crystal; space group; case; theory; result
SrIn2SnO6; R3; -; LDA; electron band mass 0.22 mₑ
InGaAsP; I212121; -; PBEsol; calculated band gap 0.49 eV
Zr2SnS2Se4; P3m1; +2.4% uniaxial strain along [11-20], other dimensions held; HISS; calculated band gap 1.25 eV
CaMgPd2Si2; P-3m1; -; MS2; density of states N(E) averaged over approximately EF ± 0.2 eV 0.399 states/eV per atom